Al2NCl (P3m1), on the lattice of Ga2NCl
functional: rVV10
nearest-neighbor distance averaged over all atoms: 2.232 Å
avg. NN distance at the Al site (3 neighbors): 2.232 Å

PdNi₃SiGe₃ (No. 6), ε = +3.6% along [100], all other strain components zero
functional: LDA
nearest-neighbor distance averaged over all atoms: 2.351 Å
shortest bond length from Ni to its first coordination sphere: 2.292 Å
largest Ni–ligand distance in the first coordination shell: 2.907 Å

Pd₂GeSi (No. 4), at the lattice parameters of Ni₂GeSi
functional: PBEsol
nearest-neighbor distance averaged over all atoms: 2.406 Å
avg. NN distance at the Pd site (13 neighbors): 2.621 Å

MnRuAs (P-62m), +3% biaxial strain in the (0001) plane, other dimensions held
functional: PBEsol
nearest-neighbor distance averaged over all atoms: 2.542 Å
shortest bond length from Ru to its first coordination sphere: 2.472 Å
largest Ru–ligand distance in the first coordination shell: 2.503 Å

TiNbSi₂ (No. 71), ε = -3.6% along [010], all other strain components zero
functional: PBEsol
nearest-neighbor distance averaged over all atoms: 2.568 Å
shortest bond length from Nb to its first coordination sphere: 2.599 Å
largest Nb–ligand distance in the first coordination shell: 2.841 Å

B₆P₅N (No. 8), strained +4.5% in shear between [100] and [010]
functional: r2SCAN
nearest-neighbor distance averaged over all atoms: 1.797 Å
shortest bond length from B to its first coordination sphere: 1.621 Å
largest B–ligand distance in the first coordination shell: 1.940 Å

BaAl₄ (No. 139), ε = +1.5% along [001], all other strain components zero
functional: r2SCAN
nearest-neighbor distance averaged over all atoms: 2.884 Å
shortest bond length from Ba to its first coordination sphere: 3.505 Å
largest Ba–ligand distance in the first coordination shell: 3.669 Å

Zr5CuPb3 (P63/mcm), +1% biaxial strain in the (10-10) plane, other dimensions held
functional: PBE
nearest-neighbor distance averaged over all atoms: 2.881 Å
shortest bond length from Pb to its first coordination sphere: 3.000 Å
largest Pb–ligand distance in the first coordination shell: 3.750 Å

Hf₃ZrO₈ (No. 111), ε_biax = +2% in the (001) plane, all other strains zero
functional: PBEsol
nearest-neighbor distance averaged over all atoms: 2.073 Å
shortest bond length from Hf to its first coordination sphere: 2.062 Å
largest Hf–ligand distance in the first coordination shell: 2.077 Å

C14 Laves phase NbFe₂ (No. 194), ε_biax = +2% in the (0001) plane, all other strains zero
functional: PBE
nearest-neighbor distance averaged over all atoms: 2.550 Å
shortest bond length from Nb to its first coordination sphere: 2.809 Å
largest Nb–ligand distance in the first coordination shell: 2.981 Å

cubic perovskite PbSnO3 (Pm-3m)
functional: PBEsol
nearest-neighbor distance averaged over all atoms: 2.206 Å
lattice parameter a: 4.075 Å
avg. NN distance at the Sn site (6 neighbors): 2.038 Å

VPtNi (No. 44), ε_biax = -3.6% in the (010) plane, all other strains zero
functional: PBE
nearest-neighbor distance averaged over all atoms: 2.552 Å
shortest bond length from Ni to its first coordination sphere: 2.557 Å
largest Ni–ligand distance in the first coordination shell: 2.625 Å

KSnO₃ (No. 99), strained +5.4% in shear between [100] and [001]
functional: r2SCAN
nearest-neighbor distance averaged over all atoms: 2.140 Å
shortest bond length from Sn to its first coordination sphere: 1.944 Å
largest Sn–ligand distance in the first coordination shell: 2.030 Å

PdHg7 (Pmm2)
functional: PBEsol
remark: doubtful
nearest-neighbor distance averaged over all atoms: 2.874 Å
unit cell dimension b: 4.642 Å

YbZnS₂ (No. 166), at the lattice parameters of EuZnS₂
functional: PBE
nearest-neighbor distance averaged over all atoms: 2.716 Å
avg. NN distance at the Yb site (6 neighbors): 2.845 Å

VOBr (vanadium(III) oxybromide), freestanding sheet, uniaxial Δa/a0 = +4% at fixed transverse dimensions, with a the shortest lattice vector
functional: PBE
nearest-neighbor distance averaged over all atoms: 2.155 Å
thickness t measured between outermost atomic centres: 5.336 Å
shortest bond length from V to its first coordination sphere: 1.963 Å
largest V–ligand distance in the first coordination shell: 2.173 Å

HfSiO₄ (hafnium silicate) (No. 65), at the lattice parameters of TiSiO₄
functional: PBEsol
nearest-neighbor distance averaged over all atoms: 1.786 Å
avg. NN distance at the Hf site (6 neighbors): 1.989 Å

CdSnSb₂ (No. 160), ε_biax = -4.5% in the (0001) plane, all other strains zero
functional: PBEsol
nearest-neighbor distance averaged over all atoms: 2.698 Å
shortest bond length from Sb to its first coordination sphere: 2.647 Å
largest Sb–ligand distance in the first coordination shell: 2.824 Å

In₈N₇As (No. 8), ε_biax = +2% in the (100) plane, all other strains zero
functional: PBE
nearest-neighbor distance averaged over all atoms: 2.235 Å
shortest bond length from As to its first coordination sphere: 2.555 Å
largest As–ligand distance in the first coordination shell: 2.614 Å

InGa3O6 (R3), +1.5% uniaxial strain along [0001], other dimensions held
functional: PBEsol
nearest-neighbor distance averaged over all atoms: 1.963 Å
shortest bond length from In to its first coordination sphere: 2.091 Å
largest In–ligand distance in the first coordination shell: 2.265 Å

VW2S3Se3, sheet
functional: PBEsol
nearest-neighbor distance averaged over all atoms: 2.404 Å
thickness t measured between outermost atomic centres: 3.423 Å
lattice parameter a: 3.208 Å
unit cell dimension b: 16.70 Å
avg. NN distance at the V site (6 neighbors): 2.406 Å

LiMgH₂ (No. 123), at the lattice parameters of LiZnH₂
functional: r2SCAN
nearest-neighbor distance averaged over all atoms: 1.907 Å
avg. NN distance at the Mg site (4 neighbors): 1.781 Å

In2GeHfO7 (Cm), +3% biaxial strain in the (001) plane, other dimensions held
functional: PBEsol
nearest-neighbor distance averaged over all atoms: 1.913 Å
shortest bond length from Ge to its first coordination sphere: 1.753 Å
largest Ge–ligand distance in the first coordination shell: 1.818 Å

CrMoO₆ (No. 90), at the lattice parameters of WMoO₆
functional: PBEsol
remark: doubtful
nearest-neighbor distance averaged over all atoms: 1.761 Å
avg. NN distance at the Cr site (5 neighbors): 1.808 Å

HfMoPb₂S₄ (No. 187), ε = +4.5% along [11̄00], all other strain components zero
functional: rev-vdW-DF2
nearest-neighbor distance averaged over all atoms: 2.584 Å
shortest bond length from Hf to its first coordination sphere: 2.545 Å
largest Hf–ligand distance in the first coordination shell: 2.565 Å

InGa₂As₂Sb (No. 156), ε_biax = +2% in the (101̄0) plane, all other strains zero
functional: LDA
nearest-neighbor distance averaged over all atoms: 2.534 Å
shortest bond length from As to its first coordination sphere: 2.457 Å
largest As–ligand distance in the first coordination shell: 2.661 Å

TiTaNi₂Al₄ (No. 25), strained +0.75% in shear between [001] and [010]
functional: PBEsol
nearest-neighbor distance averaged over all atoms: 2.545 Å
shortest bond length from Al to its first coordination sphere: 2.437 Å
largest Al–ligand distance in the first coordination shell: 3.188 Å

AgCuAs₂S₂ (No. 26), ε = +1.6% along [100], all other strain components zero
functional: PBEsol
nearest-neighbor distance averaged over all atoms: 2.308 Å
shortest bond length from Cu to its first coordination sphere: 2.277 Å
largest Cu–ligand distance in the first coordination shell: 2.426 Å

B2 MgSc (No. 221), at the lattice parameters of MgLu
functional: LDA
nearest-neighbor distance averaged over all atoms: 3.131 Å
avg. NN distance at the Sc site (8 neighbors): 3.131 Å

Hf₃ZrSe₈ (No. 12), ε_biax = -2.4% in the (100) plane, all other strains zero
functional: PBE+D3(BJ)
nearest-neighbor distance averaged over all atoms: 2.649 Å
shortest bond length from Se to its first coordination sphere: 2.646 Å
largest Se–ligand distance in the first coordination shell: 2.666 Å

L12 Fe₃Pt (No. 221), ε = +2% along [001], all other strain components zero
functional: PBEsol
nearest-neighbor distance averaged over all atoms: 2.593 Å
shortest bond length from Pt to its first coordination sphere: 2.593 Å
largest Pt–ligand distance in the first coordination shell: 2.619 Å

WIr₃O₈ (No. 148), ε_biax = +2.4% in the (0001) plane, all other strains zero
functional: PBEsol
nearest-neighbor distance averaged over all atoms: 2.019 Å
shortest bond length from W to its first coordination sphere: 2.002 Å
largest W–ligand distance in the first coordination shell: 2.002 Å